A neutral Lu-on-Ta antisite defect (site 1 of 2) in Lu1 O8 Ta2 Y1 (C2) (24-atom cell) was studied in PBE, where its net magnetic moment of the simulation cell (spin only) equals 2.001 μB and its largest on-site spin moment equals 0.410 μB. Within PBE, the (110) surface of AlSb (F-43m) (17.6 Å film) is found to have an electron affinity (EA) of 4.11 eV. In the lab, it shows an electron affinity of 3.6 eV (single crystal, (110) face, 300 K). Within LDA, Nb replacing Hf in Hf1 Li2 O3 (C2/m) (16.7% Nb) (remark: doubtful) is found to have a net magnetic moment of the simulation cell (spin only) of 0.925 μB and a largest on-site spin moment of 0.543 μB. Within PBEsol, P replacing C (next to 4 Si) in ordered Sn0.2Si0.8C (I-4) (1 in 20) is found to have an a of 7.142 Å, a c-axis lattice parameter of 4.542 Å, an average bond length at the dopant site (4 nearest neighbors) of 2.201 Å and a relative change in volume per atom of 2.784 %. A sheet of In3AlGa2Se3Te3 was studied in HSE06 (remark: doubtful), where its electron affinity (EA) equals 4.00 eV. The (0001) face of hcp In (15.8 Å film) was studied in LDA (remark: doubtful: it includes the strain energy of another functional's geometry), where its specific surface energy equals 0.50 J/m2. As measured, In (I4/mmm) has a mean surface energy of 0.63 J/m² (generally measured just below melting point). Within PET-OMAD-S (machine-learned potential), a neutral missing Sc atom in Nb1 S2 Sc1 Se2 (P3m1) (24-atom cell, from the pure elements) (remark: doubtful: it includes the strain energy of another functional's geometry) is found to have an energy of formation of 5.40 eV. The (11-20) face of Al1 As2 B1 (R3m) (16.7 Å film) was studied in r²SCAN, where its E_vac − E_VBM equals 4.88 eV. A sheet of Sn3PbO4 was studied in r²SCAN+rVV10 (remark: doubtful: it includes the strain energy of another functional's geometry), where its enthalpy of formation equals -1.36 eV atom⁻¹. Within TPSS, the (110) face of chalcopyrite MgSiN2 (6.5 Å film) (remark: doubtful: it includes the strain energy of another functional's geometry) is found to have a specific surface energy of 2.09 J/m2. The (010) face of Al3 Si1 Sn1 Y2 (Cm) (8.2 Å film) was studied in r²SCAN, where its theoretical band gap Eg equals 0.00 eV. Within PBEsol+SOC, Al substituting for Si (site 1 of 2) in SnSi2Ge3 (Pmn21) (1 in 8) (remark: doubtful: it includes the strain energy of another functional's geometry) is found to have an energy of substitution of 0.15 eV. Within PBE, the (10-10) face of Al5 W1 (P6322) (12.8 Å film) is found to have an average nearest-neighbour interatomic distance of 2.695 Å, an extent of the slab's atomic coordinates along the surface normal of 11.44 Å and a minimum interatomic distance of 2.588 Å. Within HSE06@PBE, H1 O2 Y1 (Pmn21) is found to have a theoretical band gap Eg of 6.41 eV. A neutral missing N atom (site 1 of 2) in C1 Hf4 N2 (I-4m2) (35-atom cell) was studied in r²SCAN, where its N(E) within ~0.4 eV of EF equals 0.456 states/eV per atom. Within PBEsol, F2 Fe2 O8 S1 Te1 (C2) (remark: not the ground state) is found to have a modulus of rigidity (Hill average) of 31.77 GPa, an E_VRH of 76.57 GPa, an ω_max(Γ) of the simulation cell of 1067 1/cm, a largest on-site spin moment of 3.794 μB, an energy of mixing ΔE_mix (reference states: FeTeO4F and FeSO4F, both in space group C2/c) of 13.09 meV atom⁻¹ and a Poisson's ratio (Hill) of 0.205.